Computed values

Crystal & Space group & System & Functional & Remark & Result \\
\hline
FeBiO4 & No. 109 & neutral Vac_O defect (2-fold site), 36-atom cell & HSE06 & doubtful: the cells may be in different spin or electronic states, so their differences needn't come from the stated change & density of states within about 0.4 eV of the Fermi level 0.048 states/eV per atom; spin polarisation near the Fermi level -64.20 %; net spin moment of the cell 20.04 μB; largest spin moment on one atom 3.914 μB \\
CaY2Cu & No. 123 & neutral Vac_Cu defect, 32-atom cell, from the pure elements & SevenNet-l3i5 (machine-learned potential) & - & defect formation energy 1.16 eV \\
TaRuPt2 & No. 123 & Mo_Ta defect, 1 in 8 & HSE06 & - & density of states within about 0.4 eV of the Fermi level 0.453 states/eV per atom \\
InGaN2 & No. 38 & neutral Vac_Ga defect (site 1 of 2), 32-atom cell & LDA & - & net spin moment of the cell 2.935 μB; largest spin moment on one atom 0.761 μB \\
InAlTe3 & R3m & - & optB86b-vdW & - & density of states within about 0.2 eV of the Fermi level 0.323 states/eV per atom \\
MoIrCo2 & P4/mmm & neutral Co vacancy, 32-atom cell, from the pure elements & r2SCAN+rVV10 & doubtful: it includes the strain energy of another functional's geometry & defect formation energy 1.99 eV \\
cotunnite HfO2 & Pnma & (010) surface, 4.9 Å film & PBEsol & - & surface energy 1.06 J/m2 \\
Hf6PdRhCo2Cu2Al6 & No. 174 & - & PBEsol & - & energy of mixing from Hf3RhCoCuAl3 and Hf3PdCoCuAl3 in the P-6 structure -0.090 meV/atom \\
VRu & - & (110) film, about 13 Å thick & vdW-DF-cx & - & density of states within about 0.2 eV of the Fermi level 1.353 states/eV per atom \\
Ag2CuIn4 & C2/m & (110) surface, 4.1 Å film & HSE06 & - & computed band gap 0.00 eV \\
monoclinic zinc tungstate & - & boron-on-zinc substitution, 1 out of 4 & HSE06 & - & computed widest gap near the Fermi level 2.310 eV; computed gap between filled and empty levels 2.310 eV; net spin moment of the cell 1 μB; largest spin moment on one atom 0.454 μB \\
ZrAuInSn & Pmmm & neutral Zr vacancy, 32-atom cell, from the pure elements & HSE06 & doubtful: it includes the strain energy of another functional's geometry & defect formation energy 1.31 eV \\
MgCd2Hg2Se5 & No. 119 & - & r2SCAN & - & hole mass (harmonic mean over directions) 0.192 m_e \\
HfZr3S8 & - & Te_S defect (next to 3 Zr) in a sheet, 1 in 24 & LDA & - & electron affinity 5.53 eV \\
LaAuZnAs2 & No. 156 & neutral Vac_Zn defect, 45-atom cell, from the pure elements & PET-MAD-S 1.6 (machine-learned potential) & - & defect formation energy 0.83 eV \\
Rh2CoSe6 & - & (100) film, about 9 Å thick (on the ordered crystal's own axes) & HSE06 & - & computed band gap 0.00 eV \\
LiF2H & No. 166 & neutral Vac_F defect, 32-atom cell, from the pure elements & r2SCAN & - & defect formation energy 6.56 eV \\
Ru7Rh5 & No. 187 & Ag_Rh defect (next to 12 Rh), 20% Ag & PBEsol & - & density of states within about 0.4 eV of the Fermi level 0.962 states/eV per atom \\
Ta16AlGa & No. 12 & - & PET-MAD-S 1.6 (machine-learned potential) & - & volume 17.7 Å³/atom \\
NaLiFe2P2 & No. 99 & Se_P defect (site 2 of 2), 1 in 8 & r2SCAN+SOC & doubtful & density of states within about 0.4 eV of the Fermi level 0.429 states/eV per atom \\
Zr2V3Pt & P63/mmc & - & WC & doubtful: it includes the strain energy of another functional's geometry & energy of formation -0.44 eV/atom \\
PdAg4Sn & - & (100) film, about 9 Å thick (on the ordered crystal's own axes), with Cu for the outermost Ag & TM & - & density of states within about 0.2 eV of the Fermi level 0.423 states/eV per atom \\
MgAuCu2 & I4/mmm & (100) surface, 3.9 Å film & r2SCAN+SOC & doubtful: it includes the strain energy of another functional's geometry & surface energy 1.28 J/m2 \\
Cs3NaAu2As2 & No. 6 & - & PBE0 & - & computed band gap 1.90 eV \\